{"formula": "cristobalite-like boron phosphate", "xc": "DD-r²SCANH", "DD-r2SCANH minimum direct gap minus fundamental gap [eV]": 0.25}
{"formula": "trigonal ZnTaO₃", "sg": "P3̄1m", "case": "temperature: 300", "xc": "r2SCAN", "κ_L along the highest-κ direction at 300 K (r2SCAN, BTE) [W/m-K]": 2.20, "Tr(κ_L)/3 of the isotopically pure material at 300 K (BTE, r2SCAN functional) [W/m-K]": 1.76, "4ph scattering rate Γ_4ph normalised by the total rate for heat-carrying modes at 300 K (BTE with r2SCAN force constants) [%]": 23.0, "phonon mean free path at 50% cumulative lattice thermal conductivity at 300 K (BTE, r2SCAN) [nm]": 9.5, "κ_lat along the a axis at 300 K from the phonon Boltzmann equation in r2SCAN [W/m-K]": 2.20, "lattice thermal conductivity along the b axis at 300 K (BTE, r2SCAN) [W/m-K]": 2.20}
{"formula": "rhombohedral NbMoS₄", "sg": "R3m", "xc": "rev-vdW-DF2", "atomic volume [A^3/atom]": 18.4}
{"formula": "cubic Pt₃Bi₂Se₂", "sg": "I2₁3", "xc": "r²SCAN+rVV10", "atomic volume [A^3/atom]": 22.4}
{"formula": "Zn2TlSb2", "sg": "I4cm", "case": "(110) surface", "xc": "r2SCAN", "E_vac − E_F [eV]": 3.86}
{"formula": "beta-bismuth tetratitanate", "xc": "r2SCAN", "calculated Kane parameter E_p for the transition across the lowest direct bandgap [eV]": 0.02}
{"formula": "cubic trimanganese silicide (Mn₃Si)", "sg": "Pm3̄n", "case": "(310)-oriented surface", "xc": "r2SCAN", "surface formation energy [J/m2]": 1.57}
{"formula": "monoclinic Cu₂CdSnTe₂Se₂", "sg": "C2", "case": "temperature: 300, grain: 20", "xc": "r²SCAN+rVV10", "c-axis κ_lat at 300 K from first-principles Boltzmann transport (r²SCAN) [W/m-K]": 4.25}
{"formula": "MgMnSiO4", "sg": "Pnma", "xc": "r²SCAN+rVV10", "atomic volume [A^3/atom]": 10.9}
{"formula": "monoclinic Sr₂BiScO₆", "sg": "P2₁/c", "xc": "r2SCAN", "electronic part of the relative permittivity at the r²SCAN level": 4.42}
{"formula": "tetragonal ScPtCu₂", "sg": "I4/mmm", "xc": "r2SCAN", "shear modulus μ [GPa]": 52, "E [GPa]": 139}
{"formula": "Ba3AlO5", "sg": "I4/mcm", "xc": "r2SCAN", "largest atom-resolved magnetic moment [μB]": 0.43, "saturation magnetization [T]": 0.08, "magnitude of the spin polarisation P at the Fermi energy [%]": 100, "energy advantage of parallel spin alignment over the best alternative arrangement [meV per magnetic atom]": 16}